Task: estimate the DFT-HSE06 result for an O vacancy with added H and F near the interface of amorphous HfO₂ on amorphous In₂O₃ (at a depth of 0.0 Å in amorphous HfO₂ from interface 1) (remark: one site in one model).
Answer: net spin moment, q = +2 0.00 μB

Task: estimate the DFT-HSE06 result for a near-interface As_Si defect on a Si DB site (three N neighbors) in the SiO₂/Si₃N₄ stack (at a depth of 2.0 Å in amorphous Si₃N₄ from interface 1) (remark: one site in one model).
Answer: net spin moment, q = -1 1 μB, closest-neighbor bond length of the As atom, to N, charge state -1 1.839 Å, atomic charge of As in the intrinsic atomic orbital basis, charge state -1 1.00 e and largest Hirshfeld atomic magnetic moment, on Si, in charge state -1 0.52 μB

Q: What does DFT-HSE06 give for a Si dangling bond back-bonded to three C atoms near the SiO₂/4H-SiC(112̄0) interface (depth 0.8 Å in 4H-SiC, interface 2) (remark: one site in one model)?
A: The net spin moment, q = 0 is 1 μB, the closest-neighbor bond length of the Si atom, to C, charge state 0 is 1.858 Å, the atomic charge of Si in the intrinsic atomic orbital basis, charge state 0 is 0.76 e and the largest Hirshfeld atomic magnetic moment, on Si, in charge state 0 is 0.52 μB.

Q: What does DFT-HSE06 give for an adatom of Se on free-standing monolayer WSe2 (2H) under 2% biaxial compression (remark: such sites, shapes and spins missed their lab check)?
A: The total magnetic moment (spin only) in charge state 0 is 0.0 μB and the total magnetic moment (spin only) in charge state -1 is 1 μB.

Q: What does DFT-HSE06 give for W_Ga-H complex near the a-Al₂O₃/a-InGa₃Zn₂O₈ interface (at a depth of 0.6 Å in amorphous InGa₃Zn₂O₈ from interface 1) (remark: one site in one model)?
A: The net spin moment, q = +2 is 0.00 μB.

Q: What does DFT-HSE06 give for substitutional Ge on the Mo site in freestanding 2H-MoS₂ monolayer (remark: the spin is unsure; such sites, shapes and spins missed their lab check)?
A: The total magnetic moment (spin only) in charge state +1 is 3 μB and the total magnetic moment (spin only) in charge state 0 is 2 μB.

Task: estimate the DFT-HSE06 result for H interstitial near the HfO₂–Si(001) interface (6.9 Å into the amorphous HfO2 from interface 2, the lower (001) face of Si against HfO2, bonded to 1 O at charge +1, bonded to 2 Hf at charge -1) (remark: one site in one model).
Answer: net spin moment, q = +1 0.00 μB, closest-neighbor bond length of the H atom, to O, charge state +1 0.999 Å and atomic charge of H in the intrinsic atomic orbital basis, charge state +1 0.37 e

Task: estimate the DFT-HSE06 result for interstitial H near the interface of SiO2 on Si(001) under 1.5% biaxial compression (0.5 Å deep in the amorphous SiO₂ measured from interface #1, number of Si bonds 1 for charge +1 e and 1 for charge -1 e) (remark: one site in one model).
Answer: net spin moment, q = -1 0.00 μB, closest-neighbor bond length of the H atom, to Si, charge state -1 1.486 Å and atomic charge of H in the intrinsic atomic orbital basis, charge state -1 -0.18 e

Q: What does DFT-HSE06 give for a Si dangling bond (backed by three Si, a model of the Pb1 centre) near the interface of Si₄O₅N₂/Si(001) (in the silicon, 1.1 Å away from interface 2) (remark: one site in one model)?
A: The net spin moment, q = 0 is 1 μB, the shortest bond distance from the Si atom, to a neighboring Si, charge state 0 is 2.317 Å, the atomic charge of Si in the intrinsic atomic orbital basis, charge state 0 is -0.07 e and the largest Hirshfeld atomic magnetic moment, on Si, in charge state 0 is 0.56 μB.

Q: What does DFT-HSE06 give for interstitial oxygen close to the interface of o-HfO₂(100) with amorphous SiO₂ (6.2 Å deep in the amorphous SiO₂ measured from interface #2, number of Si bonds 2 for charge 0 e and 2 for charge -2 e) (remark: one site in one model)?
A: The net spin moment, q = 0 is 0.00 μB, the closest-neighbor bond length of the O atom, to Si, charge state 0 is 1.596 Å and the atomic charge of O in the intrinsic atomic orbital basis, charge state 0 is -0.90 e.

Q: What does DFT-HSE06 give for an O vacancy near the interface of orthorhombic Hf0.5Zr0.5O2(100) on amorphous SiO2 (5.9 Å into the orthorhombic Hf0.5Zr0.5O2 from interface 1, at a site bonded to 1 Hf + 2 Zr) (remark: one site in one model)?
A: The net spin moment, q = +1 is 1 μB, the d_min(Hf-Zr) across the vacancy, q = +1 is 3.62 Å and the largest Hirshfeld atomic magnetic moment, on Zr, in charge state +1 is 0.28 μB.

Q: What does DFT-HSE06 give for the in-layer H interstitial defect in free-standing ML 2H-WS₂ (remark: the same atoms are lower as another defect; such sites, shapes and spins missed their lab check)?
A: The total magnetic moment (spin only) in charge state -1 is 2 μB, the H–W bond length to the nearest neighbor (q = -1) is 1.87 Å and the q_Bader(H), charge state -1 is -0.23 e.

Q: What does DFT-HSE06 give for an O vacancy near the interface of amorphous HfO2 on amorphous InGaZnO4 (0.9 Å into the amorphous InGaZnO4 from interface 2, at a site bonded to 2 Ga + 1 Hf) (remark: one site in one model)?
A: The net spin moment, q = 0 is 0.00 μB and the d(Ga–Ga), shortest across the vacancy in the 0 charge state is 2.88 Å.

Task: estimate the DFT-HSE06 result for Sn_In-H complex near the a-HfO₂/a-In₃GaZn₂O₈ interface (at a depth of 6.6 Å in amorphous In₃GaZn₂O₈ from interface 1) (remark: one site in one model).
Answer: net spin moment, q = +2 0.00 μB

Q: What does DFT-HSE06 give for substitutional P on the Se site in freestanding InSe monolayer (remark: such sites, shapes and spins missed their lab check)?
A: The total magnetic moment (spin only) in charge state +1 is 0.0 μB, the P–In bond length to the nearest neighbor (q = +1) is 2.45 Å, the q_Bader(P), charge state +1 is -0.97 e, the total magnetic moment (spin only) in charge state 0 is 1 μB, the P–In bond length to the nearest neighbor (q = 0) is 2.53 Å and the q_Bader(P), charge state 0 is -0.72 e.

Q: What does DFT-HSE06 give for V_O–N complex near the a-HfO₂/a-InGaZn₄O₇ interface (at a depth of 0.2 Å in amorphous HfO₂ from interface 1) (remark: one site in one model)?
A: The net spin moment, q = 0 is 1 μB, the closest-neighbor bond length of the N atom, to Zn, charge state 0 is 2.007 Å, the atomic charge of N in the intrinsic atomic orbital basis, charge state 0 is -0.88 e and the largest Hirshfeld atomic magnetic moment, on N, in charge state 0 is 0.77 μB.

Q: What does DFT-HSE06 give for O vacancy close to the GaN(0001)/HfO₂ interface (HfO₂/GaN interface #1 (Ga-polar, (0001)), 2.5 Å on the amorphous HfO₂ side, bonded to 3 Hf) (remark: one site in one model)?
A: The net spin moment, q = +2 is 0.00 μB and the d(Hf–Hf), shortest across the vacancy in the +2 charge state is 3.67 Å.

Q: What does DFT-HSE06 give for a V_O–N complex near the a-Al₂O₃/bixbyite In₂O₃(001) interface (site in bixbyite In₂O₃, depth 0.0 Å, origin at interface 1) (remark: one site in one model)?
A: The net spin moment, q = +3 is 2 μB, the closest-neighbor bond length of the N atom, to O, charge state +3 is 1.22 Å, the atomic charge of N in the intrinsic atomic orbital basis, charge state +3 is -0.21 e and the largest Hirshfeld atomic magnetic moment, on O, in charge state +3 is 0.82 μB.

Task: estimate the DFT-HSE06 result for Os_Pt in free-standing monolayer 1T-PtSe₂ (remark: such sites, shapes and spins missed their lab check).
Answer: total magnetic moment (spin only) in charge state -1 1 μB, Os–Se bond length to the nearest neighbor (q = -1) 2.51 Å, q_Bader(Os), charge state -1 0.57 e, total magnetic moment (spin only) in charge state -2 0.0 μB, Os–Se bond length to the nearest neighbor (q = -2) 2.49 Å and q_Bader(Os), charge state -2 0.42 e

Q: What does DFT-HSE06 give for near-interfacial oxygen vacancy in the Al₂O₃/Ge(001) system (defect 3.5 Å deep in amorphous Al₂O₃ from its interface (no. 1) with the top surface of (001)-oriented Ge, at a site bound to 3 Al) (remark: one site in one model)?
A: The net spin moment, q = +1 is 1 μB, the d(Al–Al), shortest across the vacancy in the +1 charge state is 2.83 Å and the largest Hirshfeld atomic magnetic moment, on Al, in charge state +1 is 0.28 μB.

Task: estimate the HSE06+D3(BJ) result for Cl on S's site with added H near the interface of amorphous HfO2 on monolayer MoS2 (1L-MoS₂ side of interface 1, defect-interface separation 1.3 Å) (remark: one site in one model).
Answer: net spin moment, q = -2 0.00 μB

Q: What does DFT-HSE06 give for H_i point defect near the interface of a-HfO₂ on a-InGa₃Zn₂O₈ (site in a-HfO₂ at 6.0 Å from interface no. 2, bound to 1 O in the +1 state and to 2 Hf in the -1 state) (remark: one site in one model)?
A: The net spin moment, q = +1 is 0.00 μB, the closest-neighbor bond length of the H atom, to O, charge state +1 is 0.981 Å and the atomic charge of H in the intrinsic atomic orbital basis, charge state +1 is 0.36 e.

Q: What does DFT-HSE06 give for an O vacancy with added N near the interface of amorphous SiO2 on amorphous InGaZnO4 (0.3 Å into the amorphous SiO2 from interface 1) (remark: one site in one model)?
A: The net spin moment, q = +1 is 0.00 μB, the closest-neighbor bond length of the N atom, to O, charge state +1 is 1.473 Å and the atomic charge of N in the intrinsic atomic orbital basis, charge state +1 is -0.75 e.

Task: estimate the DFT-HSE06 result for Si on Zn's site with added H near the interface of amorphous Al2O3 on amorphous InGaZn4O7 (2.6 Å into the amorphous InGaZn4O7 from interface 1) (remark: one site in one model).
Answer: net spin moment, q = +2 1 μB and largest Hirshfeld atomic magnetic moment, on In, in charge state +2 0.30 μB